Compound; Theory; Remark; Δz of Ni above the outermost atomic plane (q = +1) [Å]; Bader (QTAIM) charge of the Ni atom, q = +1 [e]; N_↑ − N_↓ (q = 0) [μ_B]; Nearest-neighbor Ni–S distance in charge state 0 [Å]; Δz of Ni above the outermost atomic plane (q = 0) [Å]; Bader (QTAIM) charge of the Ni atom, q = 0 [e]
free-standing single layer of 1T-SnS2 with one adsorbed nickel atom; HSE06; such sites, shapes and spins missed their lab check; 0.27; 0.52; 0.0; 2.18; 0.18; 0.26